Computed values

When a film of hexagonal Ti(0001) on hexagonal WC(11-20) is calculated with r2SCAN+rVV10, the work of separation is 6.35 J/m², the shortest distance across is 2.22 Å and the contact potential is -0.00748 eV. When a film of cubic BP(110) on cubic K2Pt(110) is calculated with r2SCAN+rVV10, the work of separation is 1.28 J/m², the shortest distance across is 2.12 Å and the interface dipole is 3.04 eV. We ran r2SCAN+rVV10 on a film of ferroelectric orthorhombic ZrO2(210) on tetragonal CuGaS2(101) and found that its work of separation is 0.987 J/m², its shortest distance across is 1.92 Å and its interface dipole is -1.65 eV. We ran r2SCAN+rVV10 on a film of tetragonal V3B2(110) on bcc W(111) and found that its work of separation is 5.09 J/m², its shortest distance across is 1.93 Å and its contact potential is 1.03 eV. When a film of monoclinic Ba2Bi2O5(100) on rhombohedral BaSnF6(11-20) is calculated with r2SCAN+rVV10, the work of separation is 0.394 J/m², the shortest distance across is 2.03 Å and the interface dipole is -0.844 eV. When the Ag(001)/Nb2C(0001) interface is calculated with r2SCAN+rVV10, the work of separation is 3.10 J/m², the work of adhesion (at most twice the metal's surface energy) is 2.59 J/m², the contact angle is 0 degrees and the spacing is 2.34 Å. When P21/c XeF4(10-2) on P4mm BaTiO3(110) is calculated with r2SCAN+rVV10, the work of separation is 1.57 J/m², the shortest distance across is 1.91 Å and the interface dipole is 2.21 eV. We ran r2SCAN+rVV10 on the CoAl(110)/Sc2O3(110) interface (remark: this method failed a lab check: a work of adhesion's change between two substrates) and found that its work of separation is 1.23 J/m², its work of adhesion (at most twice the metal's surface energy) is 1.23 J/m² and its contact angle is 123 degrees. We ran r2SCAN+rVV10 on a film of trigonal CaO2H2(0001) on rock-salt MgO(100) and found that its work of separation is 0.715 J/m², its shortest distance across is 1.61 Å and its interface dipole is -1.27 eV. We ran r2SCAN+rVV10 on Cr(110) on In2O3(110) (bixbyite structure) (remark: this method failed a lab check: a work of adhesion's change between two substrates) and found that its work of separation is 2.97 J/m², its work of adhesion (at most twice the metal's surface energy) is 2.97 J/m² and its contact angle is 93.0 degrees. When a film of fcc Ag(111) on orthorhombic ScAlN2(100) [wurtzite (11-20)] is calculated with r2SCAN+rVV10 (remark: this method failed a lab check: work of separation), the work of separation is 1.28 J/m². When a film of cubic ZnS(110) on perovskite GdGaO3(100) is calculated with r2SCAN+rVV10, the work of separation is 1.30 J/m², the shortest distance across is 2.02 Å and the interface dipole is 1.19 eV. We ran r2SCAN+rVV10 on a film of cubic SrCl2(111) on orthorhombic SiSe2(010) and found that its work of separation is 0.196 J/m², its shortest distance across is 3.33 Å and its interface dipole is 0.281 eV. We ran r2SCAN+rVV10 on a film of hexagonal TiB2(10-12) on post-perovskite CaPtO3(011) (remark: this method failed a lab check: work of separation) and found that its work of separation is 4.56 J/m². We ran r2SCAN+rVV10 on a film of cubic CoGa(110) on cubic GaN(110) (remark: this method failed a lab check: work of separation) and found that its work of separation is 1.72 J/m². When a film of orthorhombic FeAl3Si2(001) on tetragonal CdZnTe2(001) [zincblende (100)], fit 3 is calculated with r2SCAN+rVV10 (remark: this method failed a lab check: work of separation), the work of separation is 1.38 J/m². We ran r2SCAN+rVV10 on P21/m Ir4Si5(001) on I-42m Cu2CdSiTe4(103), fit 2 (remark: this method failed a lab check: work of separation) and found that its work of separation is 1.44 J/m². When a film of orthorhombic KAs(001) on tetragonal FeF2(110), fit 3 is calculated with r2SCAN+rVV10, the work of separation is 0.768 J/m², the shortest distance across is 2.45 Å and the interface dipole is -2.56 eV. When a film of hexagonal Hf(10-10) on tetragonal Nb3B2(100) is calculated with r2SCAN+rVV10, the work of separation is 4.27 J/m², the shortest distance across is 2.42 Å and the contact potential is -0.130 eV. We ran r2SCAN+rVV10 on a film of fcc Cu(100) on tetragonal PtS(101) (remark: this method failed a lab check: work of separation) and found that its work of separation is 2.20 J/m². We ran r2SCAN+rVV10 on a film of B2 TiTc(110) on cubic CaS(100) (remark: this method failed a lab check: work of separation) and found that its work of separation is 1.30 J/m². When a film of cubic CaO(100) on cubic Ge(111) is calculated with r2SCAN+rVV10, the work of separation is 0.782 J/m², the shortest distance across is 1.93 Å and the interface dipole is -2.96 eV. We ran r2SCAN+rVV10 on a film of cubic SrTiO3(110) on CaFe2O4-type SrIn2O4(001) and found that its work of separation is 1.61 J/m², its shortest distance across is 1.91 Å and its interface dipole is 0.428 eV. When a film of tetragonal Na2HgO2(001) on cubic MgS(100) is calculated with r2SCAN+rVV10, the work of separation is 0.451 J/m², the shortest distance across is 1.98 Å and the interface dipole is -1.67 eV.